hexagonal Ru3Ir in P63/mmc by RPA@r2SCAN → formation energy -0.1 eV per atom
tetragonal GaTa4Si in I422 by vdW-DF-cx (remark: doubtful: it includes the strain energy of another functional's geometry) → formation energy -0.4 eV per atom